Computed values

r²SCAN gives Ag_Ir (next to 4 Ir and 4 Ni) in Ir5La2Ni5 (Pmmm, #47) (10% Ag doping) a lattice parameter a of 4.042 Å, a lattice parameter b of 5.253 Å, a c of 9.015 Å, an average distance from the dopant site to its 8 nearest neighbors of 2.644 Å and a per-atom volume change ΔV/V0 of 0.923 %.